Simulation summary

Compound, Symmetry, Case, Method, Length of the most stretched W–W bond at 0% tensile strain [Å], Length of the most stretched W–W bond at 1% tensile strain [Å], Length of the most stretched W–W bond at 2.5% tensile strain [Å], Length of the most stretched W–W bond at 5% tensile strain [Å], Length of the most stretched W–W bond at 7.5% tensile strain [Å], Length of the most stretched W–W bond at 10% tensile strain [Å]
W, "Im-3m, #229", "periodically ordered alloy containing 1 Nb_W per 16 W lattice sites, uncharged W15Nb ordered cell, symmetry Pm-3m, pulled along [100] under uniaxial stress", DFT (r2SCAN), 3.186, 3.220, 3.269, 3.353, 3.437, 3.524